Simulation summary

At the RPBE//rev-vdW-DF2 level, the surface reaction Ti(NH₂)F₂_ads → Ti(NH)F₂_ads + H_ads on TiN(100), N/Ti termination (remark: this method puts whole depositions too far uphill) shows a ΔE of reaction with adsorbates at infinite separation of 0.26 eV.
According to GGA-PBEsol, Al-site P in beta-AlNi (remark: not checked against measurements) has a ΔE^f (hydrostatic, ΔV/V_0 = -1.5%) of -33 meV, a ΔE^f (hydrostatic, ΔV/V_0 = +1.5%) of 31 meV, a change in defect formation energy at -2% biaxial strain in the (001) plane of -39 meV, a change in defect formation energy at +2% biaxial strain in the (001) plane of 14 meV, a formation energy change ΔE_form (uniaxial stress ∥ [100], -1% strain) of -8 meV and a formation energy change ΔE_form (uniaxial stress ∥ [100], +1% strain) of 2 meV.